At the PBEsol ΔSCF on r2SCAN geometries level, the Cd-Li pair (Cd_Ga–Li_i) in wurtzite GaN [P6_3mc] (charge 0, atom: N with 3 Ga at 1.93 to 1.95 Å, 1 Li at 1.95 Å and 1 Cd at 2.25 Å, 1.9 Å from the defect) (remark: such values missed their lab check) shows a N 1s core-level shift relative to the perfect crystal of -0.34 eV.

At the LAK on r2SCAN geometries level, an In atom (with a share of the trapped electrons; neighbours O at 2.19, 2.27, 2.28 and 2.29 Å; nearest metal Zn at 2.55 Å; 2.57 Å from the defect) at interstitial H (charge -1; as a hydroxyl; nearest metals In at 2.6 Å, Zn at 2.7 Å, In at 2.7 Å, Zn at 2.9 Å and Zn at 2.9 Å) in amorphous In-Zn-O with In:Zn = 1:3 (remark: such values missed their lab check, which had only other elements; a learned potential made the glass; it may ionize in a larger cell; metals trap two of the electrons, and in HSE06 such forms are almost never as stable as charge +1; includes a lasting rearrangement of the glass) shows a ¹¹⁵In nuclear quadrupole coupling constant (C_Q) of -311 MHz and an electric field gradient asymmetry parameter of 0.44.